Simulation summary

Compound & Symmetry & System & Functional & Remark & Classical hole capture barrier at charge +2 from the configuration coordinate diagram [eV] \\
\hline
monoclinic HfO$_{2}$ & P2$_{1}$/c & S–vacancy defect pair ($\mathrm{S_{O}}$–$\mathrm{V_{O}}$), on the O site with 3 Hf neighbours at a mean 2.08 Å and the O site with 3 Hf neighbours at a mean 2.08 Å, net spin 1 μB at charge +3 and 0 μB at charge +2, in a metastable form at charge +3 & DD-r2SCAN & it has rearranged away from the named sites; one charge is never the lowest (negative U); the host also self-traps holes; from an extrapolated curve; such barriers missed their lab check, and real ones can be far lower & 0.00 \\